Calculated properties

At the rev-vdW-DF2 level, the reaction Ru(Me-amd)2(CO)2* + O* → Ru(CH3NC(CH3)NCH2)(Me-amd)(CO)2* + OH* on Ru(10-15) (Me-amd: N,N'-dimethylacetamidinate) (remark: this method missed its lab check) shows an activation barrier from reactants adsorbed at infinite separation of 1.93 eV.

According to optB88-vdW//rev-vdW-DF2, the surface reaction between Al(CH₃)₃Cl* and MoO₂Cl* giving Al(CH₃)₂Cl* and MoO₂(CH₃)Cl* on molybdenum (111) (remark: the same calculation in rev-vdW-DF2 missed its lab check; close to its periodic image, so may depend on the cell's size; the barrier may be far too high, as the path may not begin at the reactant's lowest pose; only an estimate, as no saddle converged; further bonds break past the saddle) has an activation barrier from reactants adsorbed at infinite separation of 0.81 eV.

According to r2SCAN+rVV10//rev-vdW-DF2, the reaction Ir(CH2CHCH2)2* + O* → Ir(CH2CHCH2)(CH2CCH2)* + OH* on Ir(211) (remark: the same calculation in rev-vdW-DF2 missed its lab check) has an activation barrier from reactants adsorbed at infinite separation of 1.76 eV.